Simulation summary

RPBE predicts that F diffusion along the Σ7 (21-30)[0001] symmetric tilt grain boundary in hcp Ru (remark: the same calculation in r2SCAN missed its lab check) has a migration barrier of the F_Ru–V_Ru complex in the [0001] direction of 1.96 eV, a migration barrier of the F_Ru–V_Ru complex in the [4-510] direction of 2.95 eV, an activation energy for migration of interstitial F along [0001] of 0.63 eV and an activation energy for migration of interstitial F along [4-510] of 2.69 eV.